Simulation summary

B₂Al₃N₅ (Imm2)
functional: PET-OMat-S (machine-learned potential)
enthalpy of formation: -1.11 eV/atom

Mg4Zr5 (I4/mmm)
functional: HSE06
remark: doubtful: it includes the strain energy of another functional's geometry
enthalpy of formation: 0.08 eV/atom